Computed values

When TaMnNi5Rh in Pmmm is calculated with r²SCAN+rVV10 (remark: doubtful: it includes the strain energy of another functional's geometry), the alloy formation enthalpy from the P4/mmm parent compounds TaMnRh₆ and TaMnNi₆ is -1.306 meV/atom.